Computed values

polar orthorhombic (Pca21) HfO₂ with In on 6.25% of the cation sites and Ta on 6.25% of the cation sites, stress-free, single Hf₂₈In₂Ta₂O₆₄ special quasirandom structure, collective polarization reversal through the Pbcm intermediate with oxygen crossing the cation planes | HSE06 on r2SCAN+rVV10 geometries (remark: not checked against measurements) | energy barrier for polarization reversal: 191.2 meV per formula unit